Calculated properties

orthorhombic Ag$_3$Pd$_5$ [Cmmm] by EAM (force field) → shear modulus (Hill average) 40.51 GPa, Young's modulus (Hill average) 111.9 GPa, Poisson's ratio (Hill average) 0.381, longitudinal speed of sound in a polycrystal 4.279 km/s, transverse speed of sound in a polycrystal 1.876 km/s, elastic Debye temperature 253.3 K